Simulation summary

## KO3 [I4/mcm]
the RPA on the spins' coupling results
remark: too small to rank the orders
magnitude of the RPA energy difference between FM and the most stable non-FM spin configuration: 0.8 meV per magnetic atom